crystal  symmetry  case  expt.  functional  remark  Debye temperature Θ$_D$ from the average sound velocity [K]
Al$_3$As$_2$Sb  P3m1, no. 156  lattice fixed to that of Ga$_3$As$_2$Sb  -  GGA-PBEsol  -  338.9
ordered InP$_{0.25}$As$_{0.75}$  Amm2, no. 38  -  -  PET-MAD-S 1.6 (machine-learned potential)  -  237.7
TaSi$_3$C$_2$Ge$_2$  Cm, no. 8  -  -  GFN1-xTB (tight binding)  doubtful: it relaxed to a cell whose proportions differ from the given one's by over 8%  384.0
hexagonal close-packed aluminum  -  -  Al (Fm-3m): Debye temperature = 428 K (referred to 0 K)  GGA-PBE  -  377.6